Computed values

[vdW-DF2] IrAsTe [Pmn2_1] (remark: without LO-TO splitting): top zone-centre optical mode = 224 cm⁻¹
[LDA] KTaO3 (potassium tantalate) [Pm-3m]: effective mass of electrons = 0.38 m₀; vs experimental value: electron mass 0.8 m_e (perovskite, density-of-states, Seebeck coefficient)